Computed values

r2SCAN gives cesium iron oxide (CsFe2O3) in C2/m a largest local magnetic moment (spin contribution) of 4.100 Bohr magnetons.

SCAN gives TiTaO4 in P-421m (-2.25% biaxial strain in the (001) plane) a largest local magnetic moment (spin contribution) of 0.837 Bohr magnetons.